Calculated properties

Sr10O25P6 in P3 was studied in HSE06 hybrid DFT, where its calculated band gap equals 4.28 eV.
the (0001) In3Se4 surface in R-3m was studied in r2SCAN meta-GGA, where its E_vac − EF equals 5.13 eV.
Rb6OBr4 in R-3c was studied in r2SCAN+rVV10, where its calculated band gap equals 1.98 eV.
Mn11Sb8 in Pmn2_1 was studied in r2SCAN meta-GGA (remark: the magnetic order is undecided), where its total magnetic moment per atom equals 0.65 μB per atom.
Within r2SCAN meta-GGA, Ti2Rh5Al in Pbam is found to have a D_calc of 9.49 g/cm3, a formation energy with respect to competing phases of -29 meV per atom, an E_coh of 5.93 eV per atom and a density of states at the Fermi level of 0.54 per eV per atom.
Within r2SCAN meta-GGA, Ir2NiU in P4/mmm is found to have a max. atomic moment of 0.92 μ_B, a magnetisation μ0M of 0.07 T and an absolute spin polarisation at the Fermi level of 82 %.
the (01-12) ordered Li2Mg0.5Hg0.5 surface in P-3m1 was studied in r2SCAN meta-GGA, where its E_vac − EF equals 3.42 eV.
Within the study of adsorption in HSE06 (starting from r2SCAN's structures), the (001) surface of CuNbO3 in C2/m (slab: large) is found to have a ΔE_H* (HSE06) of -0.05 eV.
the (11-20) Bi6SbO12 surface in R-3 was studied in DFT (PBEsol), where its E_vac − EF equals 4.67 eV.
Tc2Mg5 in P6_3/mmc was studied in r2SCAN meta-GGA, where its G equals 33 GPa and its elastic modulus (E) equals 83 GPa.
Mg15PbSn16P32 in I-4 was studied in r2SCANh, where its total magnetic moment per atom equals 0.00 μB per atom.
Within r2SCAN+rVV10, Sn2AgCoSc2 in P3m1 is found to have a total magnetic moment per atom of 0.00 μB per atom.
Within r2SCAN meta-GGA, Sc4GeS2 in Cmcm is found to have a D_calc of 3.87 g/cm3, a formation energy with respect to competing phases of 27 meV per atom, an E_coh of 5.24 eV per atom and a density of states at the Fermi level of 0.65 per eV per atom.
Within HSE06+D3, CuGeAsTe in R3m is found to have a calculated band gap of 0.00 eV.
InFe3Ge2 in P6/mmm was studied in r2SCAN meta-GGA, where its G equals 68 GPa and its elastic modulus (E) equals 170 GPa.
Zn24PbCa7O32 in P1 was studied in B3LYP, where its calculated band gap equals 2.20 eV.
Within r2SCAN+U, Ti3Pb2O8 in C2/m is found to have a total magnetic moment per atom of 0.00 μB per atom.
the (31-2) Zr4N5 surface in C2/m was studied in r2SCAN meta-GGA, where its E_vac − EF equals 2.51 eV.
Within r2SCAN meta-GGA, the (001) surface of Sc3Mn4Ge4 in Immm is found to have a specific surface energy of 1.65 J/m².
the (001) ZnLa2O4 surface in Cmce was studied in r2SCAN+rVV10, where its specific surface energy equals 1.20 J/m².
Within r2SCAN meta-GGA, Mn2LaCa3O8 in Amm2 is found to have a D_calc of 4.82 g/cm3, a formation energy with respect to competing phases of 21 meV per atom, an E_coh of 5.74 eV per atom and a density of states at the Fermi level of 0.06 per eV per atom.
Within r2SCAN+rVV10, a neutral O vacancy in TmAl3(BO3)4 in R32 (O-rich) is found to have a ΔEf of 7.02 eV.
Mg2BaSb2 in P-3m1 was studied in derived from a search for surface states (r2SCAN+rVV10), where its surface band gap as a percentage of the bulk gap at the semi-local level equals 100 %.
Within r2SCAN+rVV10, Sn7Co2La3 in Cmmm is found to have a bulk elastic modulus of 74 GPa.
the (010) ordered Hf0.875Ti0.125O2 surface in P1 was studied in r2SCAN+rVV10, where its specific surface energy equals 1.57 J/m².
GaTi4N2 in Cmcm was studied in r2SCAN meta-GGA, where its atomic volume equals 12.6 Å3/atom.
Within the study of adsorption in HSE06+D4 (starting from r2SCAN+rVV10's structures), the (100) surface of Ag2HgSiTe2S2 in C2 is found to have an energy of adsorption of CO from the D4-corrected HSE06 hybrid functional of -0.26 eV.
Within G0W0 with the Bethe-Salpeter equation (from r2SCAN), Ba3SbBO3 in P6_3/mmc is found to have a calculated optical gap E_opt from G_0W_0 plus the Bethe-Salpeter equation of 2.48 eV, a G0W0-BSE energy of the first direct exciton of 2.52 eV and a calculated binding energy of the exciton associated with the optical gap of 0.50 eV.
Within r2SCAN meta-GGA, the (10-16) Zr3N surface in P6_3/mmc is found to have a specific surface energy of 1.88 J/m².
Within r2SCAN meta-GGA, In2SrAs2 in P6_3/mmc is found to have a formation enthalpy of -0.81 eV per atom.
Within r2SCAN meta-GGA, Ti3PdZn2 in P4mm is found to have an atomic volume of 15.4 Å3/atom.
Within a hydrogen-like model (on r2SCAN+rVV10's band mass), Cd substituting for Sb in Sb2Te3 (antimony(III) telluride) in R-3m (remark: a hydrogen-like estimate) is found to have an energy separation between the deepest defect level and the nearest band edge of 0.00 eV and an EA − EV for Cd of 0.00 eV.